[r²SCAN] W substituting for Al at the Σ5 (310)[001] symmetric tilt grain boundary in CsCl-type NiAl, one solute atom per 0.78 nm² (remark: not checked against measurements): segregation energy from a substitutional site in bulk NiAl (negative if bound) (most stable site) = -0.41 eV